crystal  space group  system  method  remark  result
NaCl-type strontium sulphide  -  +1.6% strain along [111], no Poisson relaxation  mBEEF  -  strain energy per atom 1.571 meV per atom; axial stress under uniaxial loading (tensile positive) 1.403 GPa
CdI2-type hafnium diselenide  -  [1-100], [11-20] shear strain component = +2.4%  r2SCAN+D3(BJ)  -  strain energy per atom 2.326 meV per atom; shear component of the stress tensor 1.238 GPa
monoclinic Cu2GeS3  Cc  +1.6% uniaxial strain along [001], other dimensions held  r2SCAN meta-GGA  -  strain energy per atom 1.906 meV per atom; axial stress under uniaxial loading (tensile positive) 2.062 GPa
Pt5Au  P4/mmm  +2.4% biaxial strain in the (001) plane  DFT-LDA  doubtful  strain energy per atom 7.820 meV per atom
digallium pentatelluride (Ga2Te5)  I4/m, No. 87  ε_biax = +2.4% in the (001) plane, all other strains zero  r2SCAN meta-GGA  -  strain energy per atom 3.553 meV per atom; average in-plane stress (tensile positive) 0.738 GPa
Al2BP3  Imm2, No. 44  +1.5% equibiaxial strain in (001)  MACE-MPA-0 (machine-learned potential)  -  strain energy per atom 2.845 meV per atom; average in-plane stress (tensile positive) 1.708 GPa
rock salt yttrium mononitride  Fm-3m, No. 225  ε_biax = +1.5% in the (001) plane, all other strains zero  PET-OMAD-S (machine-learned potential)  -  strain energy per atom 7.628 meV per atom; average in-plane stress (tensile positive) 5.519 GPa
Pb2MgSnTe4  R3m, No. 160  +1% equibiaxial strain in (11-20)  CHGNet 0.3.0 (machine-learned potential)  -  strain energy per atom -0.796 meV per atom; average in-plane stress (tensile positive) -0.040 GPa
lead(IV) sulfide (PbS2)  I4/mcm, No. 140  +3.6% strain along [100], no Poisson relaxation  r2SCAN meta-GGA  -  strain energy per atom 7.277 meV per atom; axial stress under uniaxial loading (tensile positive) 2.599 GPa
WMo2Se2Te4  P-6m2, No. 187  -3% equibiaxial strain in (0001)  DFT-LDA  -  strain energy per atom 26.59 meV per atom; average in-plane stress (tensile positive) -6.345 GPa
zinc aluminate spinel  Fd-3m, No. 227  -2.25% strain along [110], no Poisson relaxation  mBEEF  -  strain energy per atom 5.310 meV per atom; axial stress under uniaxial loading (tensile positive) -8.398 GPa
Ru2Ge3  P-4c2  +1.5% biaxial strain in the (001) plane  r2SCAN meta-GGA  -  strain energy per atom 7.105 meV per atom; average in-plane stress (tensile positive) 4.875 GPa
alpha-cristobalite germania  -  uniaxially strained by +0.75% along [100]  r2SCAN meta-GGA  -  strain energy per atom 0.118 meV per atom; axial stress under uniaxial loading (tensile positive) 0.349 GPa
In2PAs  P3m1  +2.4% biaxial strain in the (0001) plane  GFN1-xTB (tight binding)  -  strain energy per atom 9.915 meV per atom; average in-plane stress (tensile positive) 2.398 GPa
SrAlInSnO6  R3  +2% biaxial strain in the (11-20) plane  r2SCAN meta-GGA  -  strain energy per atom 7.258 meV per atom; average in-plane stress (tensile positive) 3.896 GPa
In2AlP2As  P3m1, No. 156  -0.5% equibiaxial strain in (0001)  PET-OMat-S (machine-learned potential)  -  strain energy per atom 0.522 meV per atom; average in-plane stress (tensile positive) -0.675 GPa
Cd4SSeTe2  R3m  -0.5% biaxial strain in the (0001) plane  r2SCAN meta-GGA  -  strain energy per atom 0.383 meV per atom; average in-plane stress (tensile positive) -0.397 GPa
Ba3Ti2S6  I4/mmm  +1% biaxial strain in the (001) plane, other dimensions held  MACE-MPA-0 (machine-learned potential)  -  strain energy per atom 1.868 meV per atom; average in-plane stress (tensile positive) 1.114 GPa
HZO (HfZrO4)  Pmn21, No. 31  uniaxially strained by -1.5% along [100]  PET-OMAD-S (machine-learned potential)  -  strain energy per atom 1.918 meV per atom; axial stress under uniaxial loading (tensile positive) -4.241 GPa
Zn2SSe  P3m1, No. 156  -0.5% equibiaxial strain in (0001)  PET-OMAD-S (machine-learned potential)  -  strain energy per atom 0.486 meV per atom; average in-plane stress (tensile positive) -0.747 GPa
AlB2N3  P63mc, No. 186  -1.5% equibiaxial strain in (0001)  DFT (PBEsol)  -  strain energy per atom 7.693 meV per atom; average in-plane stress (tensile positive) -11.10 GPa
CsRbK4Te2H2  I4/mmm  -4.5% uniaxial strain along [110]  DFT-LDA  -  strain energy per atom 6.931 meV per atom; axial stress under uniaxial loading (tensile positive) -1.649 GPa
wurtzite BP  P63mc  -3% biaxial strain in the (0001) plane  GFN1-xTB (tight binding)  -  strain energy per atom 30.91 meV per atom; average in-plane stress (tensile positive) -14.58 GPa
Mg3Zn2Se5  I-4m2, No. 119  uniaxially strained by +3% along [110]  TM  -  strain energy per atom 2.216 meV per atom; axial stress under uniaxial loading (tensile positive) 1.057 GPa
FeB-type TiSi  Pnma  +0.8% biaxial strain in the (100) plane  PET-MAD-S 1.6 (machine-learned potential)  -  strain energy per atom 1.700 meV per atom; average in-plane stress (tensile positive) 2.251 GPa
Cs2TlCl3  Immm  -0.75% biaxial strain in the (001) plane  DFT (PBEsol)  -  strain energy per atom 0.359 meV per atom; average in-plane stress (tensile positive) -0.206 GPa
Ga2NP  P3m1, No. 156  +2.4% equibiaxial strain in (10-10)  PET-OMat-S (machine-learned potential)  -  strain energy per atom 12.01 meV per atom; average in-plane stress (tensile positive) 4.799 GPa
Ag2ZnSiO4  Pc, No. 7  uniaxially strained by -1% along [001]  SG4  -  strain energy per atom 0.160 meV per atom; axial stress under uniaxial loading (tensile positive) -0.384 GPa
SnPb2O4  P1, No. 1  +1.5% equibiaxial strain in (001)  rVV10  -  strain energy per atom 2.114 meV per atom; average in-plane stress (tensile positive) 1.228 GPa
ZnAsS3  C2/m, No. 12  +0.5% equibiaxial strain in (001)  PBEsol+D3(BJ)  -  strain energy per atom 0.371 meV per atom; average in-plane stress (tensile positive) 0.744 GPa
CoPt8  I4/mmm, No. 139  +0.75% equibiaxial strain in (001)  MEAM (force field)  -  strain energy per atom 1.179 meV per atom; average in-plane stress (tensile positive) 1.676 GPa
Zr5Co  P4/mmm, No. 123  [100], [001] shear strain component = +4.5%  PET-OMat-S (machine-learned potential)  -  strain energy per atom 4.079 meV per atom; shear component of the stress tensor 1.383 GPa